Computed values

Q: What does r2SCAN meta-GGA give for Bi2ThO3Se2 (space group P4/nmm)?
A: The formation energy with respect to competing phases is 34 meV/atom.

Task: estimate the r2SCAN meta-GGA result for NiMnSe2 (space group C2).
Answer: formation energy with respect to competing phases 66 meV/atom

Task: estimate the r2SCAN meta-GGA result for orthorhombic Be1 Ca1 Li2 N2 (space group Pnnm).
Answer: formation energy with respect to competing phases 33 meV/atom

Task: estimate the r²SCAN+U result for tetragonal Cs2 Fe1 Ni1 O4 (space group I4̄).
Answer: formation energy with respect to competing phases 32 meV/atom